CsGeO6Br (space group P312) by MACE-MPA-0 (machine-learned potential) -> shear modulus (VRH average) 15.55 GPa, isotropic Young's modulus in the Voigt–Reuss–Hill (VRH) scheme 41.83 GPa, single-crystal elastic constant C11 120.5 GPa, single-crystal elastic constant C12 65.55 GPa, single-crystal elastic constant C13 9.12 GPa, single-crystal elastic constant C33 54.48 GPa
Sn3Zr2SSe9 (space group P3m1) by r2SCAN+D3(BJ) -> E_form -0.91 eV/atom
HgMg2S2Te (space group #156), under uniaxial strain of +0.5% in the [0001] direction by WC -> calculated E_gap 0.00 eV
C3H6CrN2O6 (space group P21/m), at 2 GPa by LDA -> calculated smallest direct gap 1.331 eV